Crystal & System & Method & Remark & Φ_coated − Φ_uncoated [eV] \\
\hline
adsorbate-free Cu(111) surface & ordered monolayer of C6H6O (R-OH → RO* + ½ H2, R = phenyl), 3.64 molecules/nm², 1 per cell & rev-vdW-DF2 & this kind of calculation missed its lab check; such changes were mostly too negative & -0.56 \\